{"formula": "wurtzite GaN", "sg": "P63mc", "case": "Fe on Ga's site next to Mg on Ga's site, charge -1, spin 5/2, about Cs symmetry, nucleus: Ga with 4 N at 1.91 to 1.96 Å, 3.16 Å from the atom with the most spin, mean of 2 alike", "xc": "r²SCAN on HSE06 geometries", "quadrupole coupling eQVzz/h of ⁶⁹Ga [MHz]": -9.14, "net spin on the atom (in its Voronoi cell) [electrons]": 0.015}